According to HSE06+D3, SiAsH (space group Pnma) has a calculated band gap E_g of 2.30 eV.

According to DFT-r2SCAN, cubic perovskite CdF3Rb has a calculated band gap E_g of 3.96 eV.

According to DFT-HSE06, Cd2MgP2 (space group #164) has a calculated band gap E_g of 0.95 eV.

At the DFT-HSE06 level, Nd2O6U (space group #164) (remark: 4f levels left out) shows a calculated band gap E_g of 3.25 eV.

According to DFT-r2SCAN, RbSn3SbTe5 (space group Cm) has a calculated band gap E_g of 0.21 eV.

At the DFT-HSE06 level, OTl2 (space group #166) shows a calculated band gap E_g of 0.94 eV.

At the r2SCAN+rVV10 level, IO6Sb (space group #148) shows a calculated band gap E_g of 1.94 eV.

At the DFT-HSE06 level, CdMgP4Sn2 (space group #82) shows a calculated band gap E_g of 1.69 eV.

According to GW (G0W0 from r2SCAN), BaO2Zn (space group #152) has a calculated band gap E_g of 4.39 eV.

According to DFT-HSE06, GaNbO6Pb2 (space group #160) has a calculated band gap E_g of 3.50 eV.

In experiments on HfS3 (P21/m), the optical gap is 2.8 eV (ZrSe3 type, optical absorption). According to DFT-HSE06, HfS3 (space group #11) has a calculated band gap E_g of 1.99 eV.

According to DFT-HSE06, Mg2ScNbO6 (space group R3) has a calculated band gap E_g of 5.64 eV.

At the DFT-r2SCAN level, Nb2SSi (space group #187) shows a calculated band gap E_g of 0.00 eV.

According to DFT-HSE06, As4CdMg3Sr2 (space group #156) has a calculated band gap E_g of 1.70 eV.

At the QSGW level, IrSBr (space group Pmmn) shows a calculated band gap E_g of 1.31 eV.

According to DFT-r2SCAN, B2CeK2O6 (space group #166) has a calculated band gap E_g of 1.58 eV.

According to DFT-r2SCAN, Hf2In5 (space group #127) has a calculated band gap E_g of 0.00 eV.

At the r2SCAN+D4 level, PS4Sc (space group #2) shows a calculated band gap E_g of 2.03 eV.

Experimentally, PbS (Fm-3m) has a band gap of 0.41 eV (cubic, 298 K). At the G0W0 with spin-orbit coupling level, B1 PbS shows a calculated band gap E_g of 0.49 eV.

At the DFT-HSE06 level, HfS2Se4Zr (space group #6) shows a calculated band gap E_g of 1.16 eV.

As measured, As2S3 (amorphous) has an optical gap of 2.4 eV (Tauc gap, bulk glass, approximate). At the r2SCAN+rVV10 level, anorpiment (As2S3) (space group P-1) shows a calculated band gap E_g of 2.03 eV.

At the DFT-HSE06 level, MgPdGeO4 (space group Imma) shows a calculated band gap E_g of 2.21 eV.

When BrCu (zinc blende, F-43m) is measured, the band gap is 3.05 eV (298 K). At the DFT-HSE06 level, BrCu-IV shows a calculated band gap E_g of 2.49 eV.

According to DFT-HSE06, KOCN (space group Ima2) has a calculated band gap E_g of 6.36 eV.